According to r2SCAN+rVV10, a Pca2_1 HfO₂ (011) slab in vacuum (3 cation layers) (polar axis c, bare, faces named by its polarization as cut) (remark: not checked against measurements; the film left that phase as it relaxed, and what it became depends on the search) has a surface excess energy per unit area relative to the parent crystal, averaged over both sides of 1.831 J m-2, a ΔE vs. bulk monoclinic (P21/c) of 1459.2 meV per cation and a vacuum level difference between the polar faces (positive minus negative) of -1.47 eV.
According to r2SCAN on r2SCAN+rVV10 geometries, a Pca2_1 Hf₀.₅Zr₀.₅O₂ (111) slab in vacuum (5 cation layers) (polar axis c, Hf and Zr in alternate planes, with 2 × (OH⁻ added on the positive face and H⁺ added on the negative face) per 45 Å² cell) (remark: not checked against measurements; includes the effect of the field from its faces' net charge; it may have no barrier to the lower form; only metastable) has a surface excess energy per unit area relative to the parent crystal and gaseous H₂O at 0 K, averaged over both sides of 0.798 J m-2, an E_form from bulk monoclinic P21/c and free molecular H₂O at 0 K of 280.8 meV per cation and a total-energy change per pair of compensating surface charges, relative to the bare film, with H₂O consumed (negative if favored) of -1.743 eV.
At the r2SCAN+rVV10 level, a free-standing ZrO₂ slab (parent phase: monoclinic P21/c, orientation: (001), cation layers: 2) (in-plane lattice relaxed, with areas as cut, bare) (remark: not checked against measurements; the film left that phase as it relaxed, and what it became depends on the search) shows a surface excess energy per unit area relative to the parent crystal, averaged over both sides of 1.013 J m-2, a ΔE vs. bulk monoclinic (P21/c) of 848.4 meV per cation and an unsigned vacuum potential jump ΔV_vac between opposite faces of 0.00 eV.